Simulation summary

VSi2 [No. 180], freestanding [0001]-oriented nanowire, 0.95 nm in diameter,, V12Si24 per period, 36 atoms in total / DFT-r2SCAN (remark: this method missed its lab check on elements' work functions; magnetic here, unlike the bulk, perhaps spuriously) / work function Φ: 4.41 eV
Ge–O bond cleavage in Ge(OH)3-OSiH3 (a cluster model of SiGe oxide) by H3PO4 in aqueous solution, plus 6 explicit H2O, etchant conc. 1 M, proceeding associatively / ωB97M-V/SMD//B3LYP-D4 (remark: this method missed its lab check) / Δ‡G at 25 °C (greatest increase from the reactants or any preceding local minimum): 51.0 kJ mol⁻¹ / common logarithm of the transition-state theory (TST) rate per bond per second in 1 molar etchant at 25 °C: 3.9 / log_10 of the per-bond second-order Eyring rate constant (M⁻¹ s⁻¹) at 25 °C in the dilute limit: 3.9
near-interface As_Si in SiO2/4H-SiC (polar faces), 2.5 Å into the amorphous SiO2 from interface 2, the C face, (000-1), of 4H-SiC against SiO2, at a site bonded to 1 C + 3 O, Fermi level at the VBM of 4H-SiC, against grey As and Si / DFT-r2SCAN (remark: one site in one model; its depth differs with its charge; not checked against measurements) / E_f (q = +1): 4.37 eV
bare m-HfO2(-111), band of the torsion of CH3 bonded to N (mixed with the skeletal bend at N bonded to two C and Hf; the 2nd highest in wavenumber of 3 such; one mode per cell) at the reacting site after the step SiMe2(NMe2)2 → SiMe2(NMe2)* + NMe2*, slab model with a cell area of 1.3 nm² / DFT-PBEsol (remark: not checked against measurements; the product may have lower forms; rough, from few k-points) / IR intensity per cell summed over both in-plane directions: 5.2 km/mol
amorphous In-Ga oxide (In:Ga = 3:1), O atom (neighbours Ga at 1.93 Å (which has 6 O), Ga at 1.98 Å (5 O), In at 2.24 Å (6 O), In at 2.27 Å (6 O)), defect-free, quenched sample 8, 1 eV broadening, energy scale calibrated to ZnO's measured peak / r2SCAN with half a core hole (remark: not checked against measurements; a learned potential made the glass) / cross section at the 1st of 3 maxima in the O K-edge NEXAFS spectrum: 0.98 Mb / oxygen K-edge photoabsorption cross section at peak 2 of 3: 0.89 Mb / O K-edge NEXAFS cross section at the 3rd of 3 maxima: 1.06 Mb
rutile TiO2 [P42/mnm], Hg on Ti's site, net spin 0 μB at charge 0 and 1 μB at charge -1, in a metastable form at charge 0 / HSE06 + one-dimensional multiphonon theory (remark: one charge is never the lowest (negative U); depends on the cell's size; the host also self-traps holes; other routes probably dominate; such values missed their lab check badly, and real capture can be far faster) / direct multiphonon-emission cross section for valence-band hole capture at 300 K, q = -1: 2.3e-18 cm² / direct multiphonon-emission cross section for valence-band hole capture at 150 K, q = -1: 3.9e-18 cm² / direct multiphonon-emission cross section for valence-band hole capture at 450 K, q = -1: 1.6e-18 cm² / direct multiphonon hole capture coefficient at 300 K for the defect in charge state -1: 1.7e-11 cm³/s / local Arrhenius activation energy of the cross-section for capturing a hole at charge -1, near 300 K: -0.02 eV
ZB GaAs, Au atom occupying a Ga lattice site, N↑ − N↓ equivalent to 3 μB at q = +1 and 2 μB at q = 0 / DFT-r2SCAN (remark: the spin is unsure; one charge would lose its carrier to a band; from an extrapolated curve; such barriers missed their lab check, and real ones can be far lower) / Eb,n (classical, CC diagram, q = +1 before capture): 1.95 eV / Marcus barrier for electron capture in charge state +1: 2.06 eV / Marcus barrier for hole capture in charge state 0: 0.11 eV
α-cristobalite SiO2(101) slab bearing 4.9 single silanols (≡Si-OH) per square nanometer of surface, loss peak (mostly the O-H stretch of weakly hydrogen-bonded OH bonded to Si; the higher in wavenumber of 2 such) in the infrared difference spectrum (after less before, reacting groups only, field normal to the surface, 20 cm-1 line width) of the step O-HfBr3* + NH3 → O-HfBr2(NH2)* + HBr (earlier: HfBr4 binds at O-H and loses Br as HBr), slab model with a cell area of 1.6 nm² / r2SCAN+rVV10 (remark: not checked against measurements; the product may have lower forms) / equivalent single-line IR intensity of the bleach (peak-height basis, per cell): 2.5 km/mol